First-principles data

- amorphous In-Ga-Zn oxide (In:Ga:Zn = 1:1:4), O atom (bonded to 4 Zn at 1.92 to 2.01 Å), defect-free, quenched sample 2: HSE06 on r²SCAN geometries (remark: such values missed their lab check; a learned potential made the glass) ¹⁷O QCC (C_Q) 3.13 MHz
- glassy InGaZnO4, O atom (bonded to 2 In and 2 Zn; 3.19 Å from the defect) at an O vacancy (charge +2; the missing O was bonded to 2 Ga and 1 Zn; nearest metals Ga at 2.3 Å, Zn at 2.6 Å, Ga at 3.0 Å, Ga at 3.4 Å and Zn at 3.4 Å): HSE06 on r²SCAN geometries (remark: such values missed their lab check; a learned potential made the glass) ¹⁷O QCC (C_Q) 2.18 MHz